Relaxed structures from a DFT study of Ag on Ta's site in TaC (Fm-3m)

They can include metastable forms and reference structures, such as a clean host or a free molecule. Learned potentials proposed many of the starting structures, and made any amorphous part.

A periodic cell (AgC64Ta63), relaxed in PBEsol:
128
Lattice="0 8.8778 8.8778 8.8778 0 8.8778 8.8778 8.8778 0" pbc="T T T"
Ta 2.201 0.001 2.204
C 2.216 2.22 2.218
Ta 4.437 2.22 2.218
C 4.437 4.44 2.217
Ta 6.656 4.44 2.218
C 6.657 6.661 2.218
Ta 8.876 6.675 2.202
C 8.876 8.879 2.312
Ta 4.437 0.001 4.439
Ta 2.217 2.22 4.438
C 4.437 2.219 4.438
Ta 6.657 2.22 4.438
C 2.215 4.44 4.438
Ta 4.436 4.44 4.438
C 6.658 4.44 4.438
Ta 8.876 4.44 4.439
C 4.437 6.661 4.438
Ta 6.657 6.66 4.438
C 8.876 6.661 4.437
Ta 11.094 6.66 4.439
C 6.658 8.879 4.437
C 11.094 8.879 4.437
C 8.876 11.097 4.437
Ta 8.875 8.879 4.498
Ta 6.672 0.001 6.673
Ta 4.437 2.22 6.658
C 6.657 2.22 6.659
Ta 8.876 2.205 6.674
C 4.437 4.44 6.659
Ta 6.657 4.44 6.658
C 8.876 4.439 6.659
Ta 11.094 4.44 6.658
C 2.216 6.661 6.659
Ta 4.437 6.66 6.659
C 6.656 6.659 6.657
Ta 8.876 6.661 6.659
C 11.096 6.659 6.657
Ta 13.315 6.66 6.659
C 4.435 8.879 6.659
Ta 6.658 8.879 6.659
C 8.876 8.879 6.682
Ta 11.094 8.879 6.659
C 13.316 8.879 6.659
C 6.656 11.099 6.657
Ta 8.876 11.098 6.66
C 11.096 11.099 6.657
C 8.876 13.32 6.659
Ta 11.094 13.318 6.658
Ag 8.877 0.009 8.881
Ta 6.671 2.205 8.877
Ta 11.08 2.205 8.877
C 8.876 2.314 8.877
Ta 4.437 4.44 8.877
C 6.658 4.439 8.877
C 11.094 4.439 8.877
Ta 13.315 4.441 8.877
Ta 8.875 4.499 8.877
Ta 2.201 6.676 8.877
C 4.435 6.661 8.877
Ta 6.657 6.661 8.877
C 8.876 6.684 8.877
Ta 11.094 6.661 8.877
C 13.316 6.661 8.877
Ta 15.55 6.676 8.877
C 2.31 8.879 8.877
Ta 4.495 8.879 8.877
C 6.68 8.879 8.877
Ta 8.875 8.879 8.877
C 11.071 8.879 8.877
Ta 13.256 8.879 8.877
C 15.443 8.879 8.877
C 4.435 11.097 8.877
Ta 6.657 11.097 8.877
C 8.876 11.074 8.877
Ta 11.094 11.098 8.877
C 13.316 11.097 8.877
C 6.658 13.32 8.877
Ta 8.875 13.26 8.877
C 11.094 13.32 8.877
C 8.876 15.447 8.877
Ta 8.876 2.206 11.08
Ta 6.656 4.44 11.096
C 8.876 4.439 11.095
Ta 11.095 4.441 11.096
Ta 4.437 6.661 11.096
C 6.656 6.659 11.097
Ta 8.876 6.661 11.095
C 11.095 6.659 11.097
Ta 13.314 6.661 11.096
C 4.435 8.879 11.095
Ta 6.658 8.879 11.096
C 8.876 8.879 11.072
Ta 11.094 8.879 11.096
C 13.316 8.879 11.095
Ta 15.55 8.879 11.081
C 6.656 11.099 11.097
Ta 8.876 11.098 11.095
C 11.096 11.099 11.097
Ta 13.315 11.098 11.096
C 15.535 11.097 11.096
C 8.876 13.32 11.095
Ta 11.095 13.318 11.096
C 13.315 13.318 11.095
C 11.094 15.539 11.096
Ta 8.876 4.44 13.317
Ta 6.657 6.66 13.316
C 8.876 6.661 13.318
Ta 11.095 6.66 13.316
C 6.658 8.879 13.318
Ta 8.875 8.879 13.258
C 11.094 8.879 13.318
Ta 13.315 8.879 13.316
C 8.876 11.097 13.318
Ta 11.095 11.098 13.316
C 13.315 11.097 13.316
Ta 15.535 11.098 13.316
C 11.093 13.318 13.316
Ta 13.315 13.318 13.316
C 15.536 13.318 13.316
C 13.315 15.539 13.316
C 8.876 8.879 15.444
C 11.094 11.097 15.537
Ta 13.314 11.098 15.536
C 13.315 13.318 15.537
Ta 15.535 13.318 15.536
C 15.535 15.539 15.537
Ta 8.876 6.676 15.552
Ta 11.079 8.879 15.551
